DFT results

Calculations on HfTi2O6 [P42/mnm, No. 136] with r²SCAN yield a density ρ of 6.16 g/cc, a decomposition energy ΔEd (compound minus competing phases) of 43 meV atom⁻¹ and a cohesive energy of 7.09 eV atom⁻¹.

With r²SCAN, we obtain for Ca2Al2O5 (dicalcium aluminate) [Ima2, No. 46] a density ρ of 3.50 g/cc, a decomposition energy ΔEd (compound minus competing phases) of -1 meV atom⁻¹ and a cohesive energy of 6.15 eV atom⁻¹. Experimentally, Ca2Al2O5 (Ima2) has a density of 3480 kg/m³ (orthorhombic, prepared at 2500 MPa, X-ray density).

Calculations on WRh6Sn [P4/mmm, No. 123] with r²SCAN yield a density ρ of 13.09 g/cc, a decomposition energy ΔEd (compound minus competing phases) of -39 meV atom⁻¹, a cohesive energy of 5.81 eV atom⁻¹ and a density of states at the Fermi level of 0.56 per eV per atom.

Calculations on Rb2CuBr5 [P4/mmm, No. 123] with r2SCAN+rVV10 yield a density ρ of 4.07 g/cc, a decomposition energy ΔEd (compound minus competing phases) of 50 meV atom⁻¹ and a cohesive energy of 2.78 eV atom⁻¹.

Calculations on LiPt3Be2 [P4/mmm, No. 123] with r²SCAN yield a density ρ of 14.55 g/cc, a decomposition energy ΔEd (compound minus competing phases) of 21 meV atom⁻¹, a cohesive energy of 5.12 eV atom⁻¹ and a density of states at the Fermi level of 0.14 per eV per atom.

Calculations on In2SnS [I-42d] with r2SCAN+rVV10 yield a density ρ of 5.17 g/cc, a decomposition energy ΔEd (compound minus competing phases) of 80 meV atom⁻¹, a cohesive energy of 3.24 eV atom⁻¹ and a density of states at the Fermi level of 0.00 per eV per atom.

With r²SCAN, we obtain for Zr10Ga3Bi3 [P-62m] a density ρ of 8.24 g/cc, a decomposition energy ΔEd (compound minus competing phases) of 46 meV atom⁻¹, a cohesive energy of 5.04 eV atom⁻¹ and a density of states at the Fermi level of 0.52 per eV per atom.

Calculations on BaDy2S4 [Pnma] with HSE06 yield a density ρ of 5.46 g/cc and a decomposition energy ΔEd (compound minus competing phases) of -63 meV atom⁻¹. Experimentally, it has a density of 5.48 g/cm³ (CaFe2O4 type, X-ray density).

Calculations on Ti3TlC [Pm-3m] with r²SCAN yield a density ρ of 7.83 g/cc, a decomposition energy ΔEd (compound minus competing phases) of 15 meV atom⁻¹, a cohesive energy of 5.28 eV atom⁻¹ and a density of states at the Fermi level of 0.58 per eV per atom.

Calculations on thortveitite-type yttrium disilicate with r²SCAN yield a density ρ of 4.01 g/cc, a decomposition energy ΔEd (compound minus competing phases) of -23 meV atom⁻¹ and a cohesive energy of 6.91 eV atom⁻¹. When it is measured, the density is 4.02 g/cm³ (β, theoretical (X-ray) density).

With r²SCAN, we obtain for Zr2CdTl [Cmmm, No. 65] a density ρ of 9.47 g/cc, a decomposition energy ΔEd (compound minus competing phases) of 6 meV atom⁻¹, a cohesive energy of 3.81 eV atom⁻¹ and a density of states at the Fermi level of 0.68 per eV per atom.

With r²SCAN, we obtain for Y3Mg2Cu3 [Cmcm, No. 63] a density ρ of 4.84 g/cc, a decomposition energy ΔEd (compound minus competing phases) of 49 meV atom⁻¹, a cohesive energy of 3.61 eV atom⁻¹ and a density of states at the Fermi level of 0.78 per eV per atom.

With r2SCAN+rVV10, we obtain for ternary skutterudite Ge3Ir2S3 [R-3] a density ρ of 8.09 g/cc, a decomposition energy ΔEd (compound minus competing phases) of -100 meV atom⁻¹ and a cohesive energy of 5.17 eV atom⁻¹. In the lab, IrGe1.5S1.5 (alloy, skutterudite-type) shows a density of 8.12 g/cm³ (298 K, X-ray diffraction).

With r2SCAN+U+rVV10, we obtain for zincblende cobalt(II) oxide [F-43m, No. 216] a density ρ of 5.30 g/cc and a decomposition energy ΔEd (compound minus competing phases) of 28 meV atom⁻¹. When CoO (Fm-3m) is measured, the density is 6.438 g/cm³ (298 K).

Calculations on In3Se4 [R-3m, No. 166] with GGA-PBEsol yield a density ρ of 6.29 g/cc, a decomposition energy ΔEd (compound minus competing phases) of -8 meV atom⁻¹ and a density of states at the Fermi level of 0.15 per eV per atom.

With rev-vdW-DF2, we obtain for Ag2In2SeS3 [C2] a density ρ of 5.06 g/cc and a decomposition energy ΔEd (compound minus competing phases) of 2 meV atom⁻¹.

Calculations on Au2Al2Sn [P63/mmc, No. 194] with r²SCAN yield a density ρ of 9.46 g/cc, a decomposition energy ΔEd (compound minus competing phases) of 9 meV atom⁻¹, a cohesive energy of 3.79 eV atom⁻¹ and a density of states at the Fermi level of 0.25 per eV per atom.

With r2SCAN+U, we obtain for CrGeO4 [Cmmm, No. 65] a density ρ of 5.51 g/cc, a decomposition energy ΔEd (compound minus competing phases) of 35 meV atom⁻¹ and a density of states at the Fermi level of 0.08 per eV per atom.

Calculations on Ag2CdSiTe3S [Cm, No. 8] with r²SCAN yield a density ρ of 5.53 g/cc, a decomposition energy ΔEd (compound minus competing phases) of 60 meV atom⁻¹ and a cohesive energy of 2.94 eV atom⁻¹.

Calculations on Sc3In [Pm-3m, No. 221] with r²SCAN yield a density ρ of 4.48 g/cc, a decomposition energy ΔEd (compound minus competing phases) of 17 meV atom⁻¹, a cohesive energy of 3.98 eV atom⁻¹ and a density of states at the Fermi level of 0.60 per eV per atom. Measurements on Sc3In (hexagonal, P63/mmc) find a density of 4.38 g/cm³.

With r²SCAN, we obtain for MgBeSe2 [Pna21, No. 33] a density ρ of 3.72 g/cc, a decomposition energy ΔEd (compound minus competing phases) of 38 meV atom⁻¹ and a cohesive energy of 3.81 eV atom⁻¹.

Calculations on Cs3Cd2F7 [I4/mmm, No. 139] with optB86b-vdW yield a density ρ of 5.27 g/cc and a decomposition energy ΔEd (compound minus competing phases) of 0 meV atom⁻¹.

With r2SCAN+rVV10, we obtain for Ag2Se [P212121] a density ρ of 8.31 g/cc, a decomposition energy ΔEd (compound minus competing phases) of -68 meV atom⁻¹, a cohesive energy of 3.14 eV atom⁻¹ and a density of states at the Fermi level of 0.02 per eV per atom. In experiments on it, the density is 8.24 g/cm³ (naumannite, calculated from X-ray cell) and the cohesive energy is 2.91 eV per atom (heats of formation).

With r2SCAN+rVV10, we obtain for AgMgInTe3 [Cm] a density ρ of 5.21 g/cc, a decomposition energy ΔEd (compound minus competing phases) of 18 meV atom⁻¹ and a cohesive energy of 3.07 eV atom⁻¹.

Calculations on AgBr2 [C2/m, No. 12] with r2SCAN+rVV10 yield a density ρ of 5.44 g/cc, a decomposition energy ΔEd (compound minus competing phases) of 8 meV atom⁻¹, a cohesive energy of 2.35 eV atom⁻¹ and a density of states at the Fermi level of 0.67 per eV per atom.

Calculations on Y4C2Cl5 [Immm, No. 71] with r²SCAN yield a density ρ of 3.92 g/cc, a decomposition energy ΔEd (compound minus competing phases) of 77 meV atom⁻¹, a cohesive energy of 5.33 eV atom⁻¹ and a density of states at the Fermi level of 0.16 per eV per atom.

With r2SCAN+rVV10, we obtain for NaLi2ErI6 [C2, No. 5] a density ρ of 4.66 g/cc and a decomposition energy ΔEd (compound minus competing phases) of 5 meV atom⁻¹.

With r²SCAN, we obtain for CaHgIn2 [I4/mmm, No. 139] a density ρ of 7.74 g/cc, a decomposition energy ΔEd (compound minus competing phases) of 36 meV atom⁻¹, a cohesive energy of 2.25 eV atom⁻¹ and a density of states at the Fermi level of 0.42 per eV per atom.

With r²SCAN, we obtain for SrRh3As2 [Imma, No. 74] a density ρ of 8.50 g/cc, a decomposition energy ΔEd (compound minus competing phases) of 51 meV atom⁻¹, a cohesive energy of 4.69 eV atom⁻¹ and a density of states at the Fermi level of 0.56 per eV per atom.

Calculations on Sn3GeO5 [P21] with r²SCAN yield a density ρ of 5.69 g/cc, a decomposition energy ΔEd (compound minus competing phases) of 90 meV atom⁻¹ and a cohesive energy of 4.56 eV atom⁻¹.

Calculations on Mn8Sn5 [Pnma, No. 62] with r²SCAN yield a density ρ of 7.15 g/cc, a decomposition energy ΔEd (compound minus competing phases) of 6 meV atom⁻¹, a cohesive energy of 3.30 eV atom⁻¹ and a density of states at the Fermi level of 0.52 per eV per atom.

Calculations on FeB-type hafnium monoboride [Pnma, No. 62] with GGA-PBEsol yield a density ρ of 12.39 g/cc, a decomposition energy ΔEd (compound minus competing phases) of 33 meV atom⁻¹ and a density of states at the Fermi level of 0.42 per eV per atom. Experimentally, it has a density of 12.19 g/cm³ (orthorhombic).